Relaxed structures from a DFT study of a free-standing 0.48 nm diameter [110] nanowire of Mo2N (I41/amd); 9 atoms per repeat

They can include metastable forms, forms that only their symmetry keeps from distorting, and reference structures, such as a clean host or a free molecule. Many lattices were held, and may come from another functional.

A wire (6 Mo and 3 N atoms), relaxed in PBEsol:
9
Lattice="6.0179 0 0 0 14.7 0 0 -7.35 12.7306" pbc="T F F"
N 5.973 3.762 4.738
Mo 1.713 2.864 5.426
Mo 4.183 4.457 5.382
Mo 4.867 2.298 5.792
Mo 1.23 5.103 5.751
Mo 3.004 3.599 7.331
Mo 0.177 3.524 7.521
N 1.478 5.019 7.608
N 4.591 2.449 7.739

A wire (6 Mo and 3 N atoms), relaxed in PBEsol:
9
Lattice="6.0179 0 0 0 14.7 0 0 -7.35 12.7306" pbc="T F F"
N 0 3.675 4.729
Mo 1.731 2.823 5.443
Mo 4.287 4.527 5.443
Mo 4.812 2.31 5.743
Mo 1.206 5.04 5.742
Mo 3.009 3.675 7.339
Mo 0 3.675 7.523
N 4.543 2.386 7.662
N 1.475 4.964 7.662

A wire (6 Mo and 3 N atoms, spin-polarized), relaxed in r2SCAN:
9
Lattice="6.0179 0 0 0 14.7 0 0 -7.35 12.7306" pbc="T F F"
N 5.995 3.734 4.704
Mo 1.762 2.882 5.409
Mo 4.24 4.462 5.389
Mo 4.831 2.294 5.772
Mo 1.197 5.122 5.755
Mo 2.993 3.588 7.358
Mo 0.159 3.517 7.528
N 1.466 5.032 7.606
N 4.574 2.444 7.765
